β-Si3N4, C(i) center, net spin moment: 0 μB for charge +4, 1 μB for charge +3 by HSE06 (remark: an unsure charge correction) -> transition level ε(+3/+4) measured from the VBM 0.10 eV, transition level ε(+3/+4) measured down from the CBM 5.66 eV
InGaZnO4 (amorphous, quench rate = 270 K/ps), Ga atom (bonded to 4 O; 3.14 Å from the defect) at interstitial H (charge +1; as a hydroxyl; nearest metals Zn at 2.6 Å, Zn at 2.6 Å, Zn at 2.7 Å, In at 2.9 Å and Ga at 3.1 Å) by LAK on r2SCAN geometries (remark: such values missed their lab check; a learned potential made the glass) -> C_Q(⁷¹Ga) -23.8 MHz
methylated amorphous SiO2 with 2.8 × 10¹⁴ Si-CH3/cm² and 1.4 × 10¹⁴ OH/cm² (SiOCH model), reaction O-H* + AlMe2(OiPr) → O-AlMe(OiPr)* + CH4 (AlMe2(OiPr) = isopropoxodimethylaluminium), 1.45 nm² supercell, gas pressure 10 Pa by transition-state theory on r2SCAN+rVV10 (remark: this method missed its lab check on sticking probabilities; one patch of a glass that a learned potential made; the slab may have a lower form; with estimated vibrations) -> log10 of the prefactor of the reaction from the adsorbed state in s⁻¹ at 250 °C 13.1, base-10 logarithm of the unimolecular rate constant from the adsorbed state in s⁻¹ at 250 °C 6.3
4H-SiC(11-20) covered with hydrogen except at the reacting site, gain peak (mostly the Si-H stretch of SiH bonded to three C; the higher in wavenumber of 2 such) in the infrared difference spectrum (after less before, reacting groups only, field normal to the surface, 20 cm-1 line width) of the step SiH4(g) → SiH3* + H* (at two bonded surface atoms (bare Si and bare C)), 1.1 nm² surface cell by r2SCAN+rVV10 (remark: not checked against measurements; the product may have lower forms) -> increase in infrared intensity per cell (equivalent single line of the same height) 12 km/mol
ordered Hf0.5Zr0.5O2 in #7, Sb(Hf) center, polar orthorhombic phase, Hf and Zr in alternate (001) planes, charge -2, spin 1/2, about C1 symmetry, nucleus: Sb with 5 O at 2.04 to 2.45 Å, part of the defect, 3.32 Å from the atom with the most spin by DD-PBE0 on HSE06 geometries (remark: this charge is never the stable one; a lower, rearranged state exists; the isotropic part lacks core polarization) -> A_iso(¹²¹Sb) 313 MHz, axial hyperfine parameter b of ¹²¹Sb (A∥ = A_iso + 2b) 37.4 MHz
WH* + H* -> W* + H2* on tungsten(110) by optB88-vdW//rev-vdW-DF2 (remark: this method puts whole depositions too far uphill) -> reaction energy E_rxn, non-interacting separate adsorbates 0.76 eV
In2O3 (Ia-3) with Nb on 3.12% of the In sites (9.5×10²⁰ cm⁻³), periodic array of neutral dopants, site beside 6 O, at the undoped r2SCAN lattice, site symmetry 2 by r2SCAN (remark: the same calculation in HSE06 missed its lab check; another form is close in energy, and other methods may prefer it) -> spin-orbit-induced relative change in m*_opt of the undoped host at equivalent rigid-band electron doping 0.0 %
gas-phase reaction Ta(NtBu)(NMe2)3 → Ta(NtBu)(NMe2)2 + NMe2 by a collision-limit estimate on ωB97M-V//PBE0-D3(BJ) (remark: not checked against measurements) -> upper limit of log10 k∞ (k∞ in s⁻¹) at 200 °C -21.1, upper limit of log10 k∞ (k∞ in s⁻¹) at 300 °C -13.8, upper limit of log10 k∞ (k∞ in s⁻¹) at 400 °C -8.7
ferroelectric Pca2_1 Hf0.5Zr0.5O2(001) film sandwiched between W(110) electrodes under short-circuit conditions, 8 cation planes thick, ordered alloy, bcc W strained to fit the film, abrupt single-domain model, polarization counted from cubic fluorite, with 1/2 H added for each outermost cation at its top interface, polarized toward the top interface, at the interface that the polarization points toward by r2SCAN+rVV10 (remark: not checked against measurements) -> d(outermost film cations–first electrode plane) 2.61 angstrom, buckling of the interfacial electrode plane 0.30 angstrom, net Bader charge on the half of the electrode adjacent to the interface 1.41 e/nm², average net charge on the film's outermost hydrogen atoms from Bader analysis -0.51 e, average net charge on the film's outermost oxygen atoms from Bader analysis -1.26 e, largest outward offset of the film's H from its terminal cation layer 1.39 angstrom
amorphous oxide with a metal composition of In:Ga:Zn = 5:1:3, In atom (bonded to 5 O; 2.69 Å from the defect) at an O vacancy (charge +2; the missing O was bonded to 3 In and 1 Zn; nearest metals In at 2.3 Å, In at 2.7 Å, Zn at 2.7 Å, In at 2.8 Å and In at 3.4 Å) by r2SCAN (remark: not checked against measurements; a learned potential made the glass; includes a lasting rearrangement of the glass; without the cell's charged background, about 0.2 eV higher per unit of positive charge; with the core hole its sign may differ) -> initial-state chemical shift of the In 1s binding energy from its mean in the defect-free film 0.30 eV, initial-state In 1s core-level binding energy shift relative to the same atom in the defect-free structure 0.19 eV
TiN(100) (clean surface), reaction Ru(EtCp)2 → C14H17Ru* + H* (by C-H scission, on the surface's metal atoms; Ru(EtCp)2 = bis(ethylcyclopentadienyl)ruthenium) at a full inhibitor layer of ethanol (bound by EtOH → C2H5O* + ½ H2; 6.7 per nm²), 1.78 nm² supercell, gas pressure 10 Pa by transition-state theory on rev-vdW-DF2//r2SCAN+rVV10 (remark: not checked against measurements; assumes that the H is carried off; no saddle was found; other bonds change too; the products lie above the transition state; with estimated vibrations) -> log10(net TOF / s⁻¹) at 150 °C, without competing reactions -24.2, log10(net TOF / s⁻¹) at 250 °C, without competing reactions -19.8, log10(net TOF / s⁻¹) at 350 °C, without competing reactions -16.7
homogeneous gas reaction GeCl4 + CH3 → GeCl3 + CH3Cl (abstraction route) by transition-state theory with Eckart tunneling on CCSD(T)//ωB97X-D3(BJ) (remark: this method's rates of abstraction were about tenfold off measurements; its basis overbinds saddles with such heavy atoms, so the barrier is probably too low) -> log10 k_HPL at 100 °C (k in cm³/molecule/s) -23.7, log10 k_HPL at 200 °C (k in cm³/molecule/s) -21.3, log10 k_HPL at 300 °C (k in cm³/molecule/s) -19.8, log10 k_HPL at 400 °C (k in cm³/molecule/s) -18.7